- ZnGeP2 (C2): DFT-r2SCAN calculated bandgap 0.45 eV [lab value: ZnGeP2 (I-42d): band gap 2.2 eV]
- NiF3 (R-3), (11-20) surface, 12.0 Å film: HISS maximum spin magnetic moment on a single atom 0.966 Bohr magnetons
- tetragonal AlPdMg5 (P4/mmm): DFT-PBEsol density of states within about 0.4 eV of the Fermi energy 0.364 states/eV per atom
- LuBiO4 (P21/c): DFT-r2SCAN average volume per atom 13.1 Å^3/atom
- tetragonal ZnAuFe (P4/nmm), (100) face, 11.8-Å-thick slab: DFT-r2SCAN average nearest-neighbour interatomic distance 2.536 Å, geometric slab thickness excluding atomic radii 10.71 Å, minimum atomic pair distance r_min 2.378 Å
- monoclinic Sn2Ge2SSe7 (Pm), B_Ge (next to 2 S and 4 Se), 1-in-4 replacement: DFT (LDA) (remark: doubtful: it includes the strain energy of another functional's geometry) ΔE_sub 0.87 eV
- orthorhombic GaZr3C (Cmcm): r2SCAN+D3(BJ)-ATM average volume per atom 17.7 Å^3/atom
- keatite (SiO2) (P43212), Ga substituting for Si (site 1 of 2), 1 in 12: DFT-PBEsol (remark: doubtful) calculated ε(lowest unoccupied) − ε(highest occupied) 0.000 eV